{"formula": "Y2Zn3", "sg": "Cmcm, orthorhombic", "xc": "EV93", "electronic density of states near the Fermi level (within about 0.4 eV) [states/eV per atom]": 0.910}
{"formula": "HfWRuC", "sg": "P-6m2, hexagonal", "case": "neutral H_i center, supercell of 32 atoms", "xc": "TASK", "electronic density of states near the Fermi level (within about 0.4 eV) [states/eV per atom]": 0.440}
{"formula": "WMo3S7Te", "sg": "Pm", "case": "Bi substituting for Mo (site 2 of 3), 1 in 12", "xc": "N12", "remark": "doubtful: the moment doesn't fit the electron count, so bands are partly filled on this k-mesh", "total spin magnetic moment of the cell [μB]": 0.544, "highest spin magnetic moment among all atomic sites [μB]": 0.057}
{"formula": "Ge2Si5C", "sg": "Cm, monoclinic", "case": "Sn_Si center (site 4 of 5), substituted fraction x = 1/30", "xc": "r2SCAN meta-GGA", "electronic density of states near the Fermi level (within about 0.4 eV) [states/eV per atom]": 0.057}
{"formula": "SrRuFeO6", "sg": "P312", "xc": "r2SCAN meta-GGA", "formation enthalpy [eV per atom]": -1.7}
{"formula": "Hf2TiSe4Te2", "sg": "C2/m, monoclinic", "case": "La_Hf center, substituted fraction x = 1/6", "xc": "r²SCAN+D3(BJ)", "a-axis lattice constant [Å]": 14.76, "b lattice parameter [Å]": 3.800, "unit-cell parameter c [Å]": 9.041, "average of the 6 shortest interatomic distances from the doping site [Å]": 3.014, "volume change per atom [%]": 3.308}
{"formula": "211 MAX phase Ta2AlC", "case": "Ca_Ta center, substituted fraction x = 1/16", "xc": "r2SCAN meta-GGA", "a-axis lattice constant [Å]": 3.098, "unit-cell parameter c [Å]": 14.02, "average of the 3 shortest interatomic distances from the doping site [Å]": 2.371, "volume change per atom [%]": 1.947}
{"formula": "GeSi6C", "sg": "R3m, rhombohedral", "case": "(11-20) slab, thickness t = 3.7 Å", "xc": "MS-PBEl", "electron affinity [eV]": 4.4}